1. CoSi2 in Fm-3m, cubic, one F atom captured by the Si monovacancy, F next to 1 Si and 2 Co, including the vacancy's formation, F taken from HF with release of H2, removed Si referred to the pure element: PBEsol on rescaled r²SCAN geometries (remark: not checked against measurements) E_sol (no ZPE) 3.64 eV, zero-point-corrected dissolution energy (zero-point term from r²SCAN) 3.59 eV
2. Ir_i in amorphous Zr2Al2O7, charge +1, Fermi level at mid-gap, mean over cells' lowest sites: r2SCAN meta-GGA (remark: not checked against measurements; a learned potential made the glass) solution energy referenced to bulk Ir 2.93 eV, dissolution energy with respect to a free Ir atom -4.17 eV
3. NNb in P-6m2, hexagonal, Pd on the Nb site: r2SCAN meta-GGA (remark: not checked against measurements) Pd impurity formation energy, referenced to bulk Pd and bulk Nb 4.08 eV
4. Ni2Al3 in P-3m1, Cr on Ni's site, rich limits set by the pure elements or spontaneous vacancies, ignoring other compounds: PBEsol on r²SCAN geometries (remark: not checked against measurements) Cr impurity formation energy in the Ni-rich limit, referenced to bulk Cr 2.71 eV, Cr impurity formation energy in the Al-rich limit, referenced to bulk Cr 1.16 eV
5. As2Se3 glass, one triplet O2 molecule, at one cell's lowest site, centred 2.86 Å from the nearest atom of the undisturbed glass, closest contact O to Se 3.15 Å: PBE0-D3(BJ) on r²SCAN+rVV10 geometries (remark: not checked against measurements; a learned potential made the glass; the search can miss sites where the gas takes an electron or reacts) incorporation energy relative to the isolated gas species (negative if bound) -0.09 eV
6. Mo3Si in Pm-3n, Ga on Mo's site, rich limits set by the pure elements or spontaneous vacancies, ignoring other compounds: optB86b-vdW on r²SCAN geometries (remark: not checked against measurements) Ga impurity formation energy in the Mo-rich limit, referenced to bulk Ga 1.76 eV, Ga impurity formation energy in the Si-rich limit, referenced to bulk Ga 1.36 eV
7. Al3Ti in I4/mmm, tetragonal, Cd on the Ti site, rich limits set by the pure elements or spontaneous vacancies, ignoring other compounds: r2SCAN meta-GGA (remark: not checked against measurements) Cd impurity formation energy in the Ti-rich limit, referenced to bulk Cd 2.94 eV, Cd impurity formation energy in the Al-rich limit, referenced to bulk Cd 1.20 eV
8. TiSi2 in Fddd, Y on Si's site: RPBE on r²SCAN geometries (remark: not checked against measurements) Y impurity formation energy, referenced to bulk Y and bulk Si 2.26 eV
9. NiSi2 in Fm-3m, cubic, La on the Si site: PBEsol on r²SCAN geometries (remark: not checked against measurements) La impurity formation energy, referenced to bulk La and bulk Si 2.99 eV
10. amorphous Si30B8O72 (borosilicate glass, 4 B : 15 Si), one N2 molecule, at one cell's lowest site, centred 3.22 Å from the nearest atom of the undisturbed glass, closest contact N to O 3.06 Å: r²SCAN on r²SCAN+rVV10 geometries (remark: not checked against measurements; the glass is a bond-switching model) incorporation energy relative to the isolated gas species (negative if bound) -0.10 eV
11. AlOs in Pm-3m, cubic, Sb on the Al site: RPBE on r²SCAN geometries (remark: not checked against measurements) Sb impurity formation energy, referenced to bulk Sb and bulk Al 1.90 eV
12. Rh_i in amorphous TeO2, charge +3, Fermi level at mid-gap, mean over cells' lowest sites: DD-PBE0 on r²SCAN geometries (remark: not checked against measurements; a learned potential made the glass) dissolution energy with respect to a free Rh atom -3.31 eV
13. NbAl3 in I4/mmm, La on Nb's site, rich limits set by the pure elements or spontaneous vacancies, ignoring other compounds: PBEsol on r²SCAN geometries (remark: not checked against measurements) La impurity formation energy in the Nb-rich limit, referenced to bulk La 2.69 eV, La impurity formation energy in the Al-rich limit, referenced to bulk La 0.99 eV
14. RuSi in Pm-3m, cubic, one Br atom captured by the Ru monovacancy, Br next to 8 Si and 4 Ru, including the vacancy's formation, Br taken from HBr with release of H2, removed Ru referred to the pure element: PBEsol on rescaled r²SCAN geometries (remark: not checked against measurements) E_sol (no ZPE) 7.45 eV, zero-point-corrected dissolution energy (zero-point term from r²SCAN) 7.45 eV
15. Ta2C in P-3m1, Re on Ta's site, rich limits set by the pure elements or spontaneous vacancies, ignoring other compounds: r2SCAN meta-GGA (remark: not checked against measurements) Re impurity formation energy in the Ta-rich limit, referenced to bulk Re 1.40 eV, Re impurity formation energy in the C-rich limit, referenced to bulk Re 0.31 eV
16. AlSc in Pm-3m, cubic, vanadium on the Al site, rich limits set by the pure elements or spontaneous vacancies, ignoring other compounds: r2SCAN meta-GGA (remark: not checked against measurements) V impurity formation energy in the Sc-rich limit, referenced to bulk V -0.65 eV, V impurity formation energy in the Al-rich limit, referenced to bulk V 0.33 eV
17. Nb_i in amorphous W4N, relaxed from the largest voids, mean over sites: PBEsol on r²SCAN geometries (remark: not checked against measurements; a learned potential made the glass) solution energy referenced to bulk Nb 0.16 eV
18. Y_i in amorphous Ti35Al15N50, relaxed from the largest voids, mean over sites: RPBE on r²SCAN geometries (remark: not checked against measurements; a learned potential made the glass; the glass settled further at some sites) solution energy referenced to bulk Y -0.93 eV
19. Hf in P63/mmc, Y on Hf's site: r2SCAN meta-GGA (remark: not checked against measurements) solution energy of Y relative to bulk Y 0.48 eV
20. ZrSi2 in Cmcm, V on Zr's site: optB86b-vdW on r²SCAN geometries (remark: not checked against measurements) V impurity formation energy, referenced to bulk V and bulk Zr 1.92 eV
21. Al2Au in Fm-3m, cubic, Co on the Al site: PBEsol on r²SCAN geometries (remark: not checked against measurements) Co impurity formation energy, referenced to bulk Co and bulk Al 1.82 eV
22. Ni2Si in Pnma, orthorhombic, In on the Si site, rich limits set by the pure elements or spontaneous vacancies, ignoring other compounds: RPBE on r²SCAN geometries (remark: not checked against measurements) In impurity formation energy in the Ni-rich limit, referenced to bulk In 0.30 eV, In impurity formation energy in the Si-rich limit, referenced to bulk In 1.84 eV
23. LaAlO3 glass, one H2 molecule, at one cell's lowest site, centred 2.34 Å from the nearest atom of the undisturbed glass, closest contact H to O 2.10 Å: r²SCAN on r²SCAN+rVV10 geometries (remark: not checked against measurements; a learned potential made the glass) incorporation energy relative to the isolated gas species (negative if bound) 0.11 eV
24. B2Ti in P6/mmm, hexagonal, Zr on the Ti site, rich limits set by the pure elements or spontaneous vacancies, ignoring other compounds: RPBE on r²SCAN geometries (remark: not checked against measurements; may not be converged with the cell's size) Zr impurity formation energy in the Ti-rich limit, referenced to bulk Zr 0.62 eV, Zr impurity formation energy in the B-rich limit, referenced to bulk Zr -2.48 eV
25. Pd2Si in P-62m, Sb on Pd's site, the lowest of the inequivalent sites, rich limits set by the pure elements or spontaneous vacancies, ignoring other compounds: optB86b-vdW on r²SCAN geometries (remark: not checked against measurements) Sb impurity formation energy in the Pd-rich limit, referenced to bulk Sb 1.97 eV, Sb impurity formation energy in the Si-rich limit, referenced to bulk Sb 0.96 eV
26. IrSi in Pnma, orthorhombic, interstitial Mg atom: PBEsol on r²SCAN geometries (remark: not checked against measurements; it pushes an atom of Ir off its site) solution energy of Mg relative to bulk Mg 1.84 eV
27. ZrC in Fm-3m, interstitial O, most stable site, O takes a site of C and pushes that atom out, O next to 6 Zr and 1 C, host C displaced off the lattice sites, O taken from H2O with release of H2: PBEsol on rescaled r²SCAN geometries (remark: not checked against measurements) E_sol (no ZPE) 1.58 eV, zero-point-corrected dissolution energy (zero-point term from r²SCAN) 1.35 eV
28. NTa2 in P-31m, trigonal, Ga on the N site, the lowest of the inequivalent sites, rich limits set by the pure elements or spontaneous vacancies, ignoring other compounds: RPBE on r²SCAN geometries (remark: not checked against measurements) Ga impurity formation energy in the Ta-rich limit, referenced to bulk Ga 3.50 eV, Ga impurity formation energy in the N-rich limit, referenced to bulk Ga 5.85 eV
29. Co_i in amorphous HfAl2O5, charge 0, mean over cells' lowest sites: HSE06 on r²SCAN geometries (remark: not checked against measurements; a learned potential made the glass; the glass settled further in some cells) dissolution energy with respect to a free Co atom -1.21 eV
30. an extra Co atom in densified amorphous SiO2, charge +3, Fermi level at mid-gap, mean over cells' lowest sites: r²SCAN+rVV10 on r²SCAN geometries (remark: not checked against measurements; the glass is a bond-switching model; charge or spin leaves the guest in some cells) solution energy referenced to bulk Co 7.40 eV, dissolution energy with respect to a free Co atom 2.51 eV
31. Ti_i in amorphous Si2N2O, charge +2, Fermi level at mid-gap, mean over cells' lowest sites: DD-PBE0 on r²SCAN geometries (remark: not checked against measurements; a learned potential made the glass; the guest binds to a flaw of the glass in some cells; this method may prefer other sites) dissolution energy with respect to a free Ti atom -4.23 eV
32. Zr in P6_3/mmc, hexagonal, interstitial Mn atom: PBEsol on r²SCAN geometries (remark: not checked against measurements) solution energy of Mn relative to bulk Mn 1.17 eV